First-principles data

* Cu2HgGeS3Te (Cm), (010) surface, 4.0 Å film: optB88-vdW ionization energy 5.82 eV
* ordered InSe0.5S0.5, neutral Se vacancy defect in a sheet, 32-atom host supercell: GGA-PBEsol (remark: doubtful) ionization energy 5.72 eV
* Ga3SeS2 (Cm), sheet, 2 layers: DFT-LDA (remark: doubtful) ionization energy 5.72 eV
* orthorhombic ordered In0.5Al0.5S (Ima2), (010) slab, film thickness 4.5 Å: DFT-LDA ionization energy 5.49 eV
* RbInP (C2/m), (010) surface, 8.3 Å film: optPBE-vdW ionization energy 2.82 eV
* monoclinic cobalt phosphoselenide (CoPSe) (P21/c), (100) slab, film thickness 16.6 Å: r2SCAN+rVV10 ionization energy 5.10 eV
* monoclinic CaI4Tl2 (C2/m), (100) slab, film thickness 6.5 Å: r²SCAN ionization energy 6.03 eV
* InAl2AsSb2 (Imm2), (010) surface, 19.4 Å film: GGA-PBEsol ionization energy 4.88 eV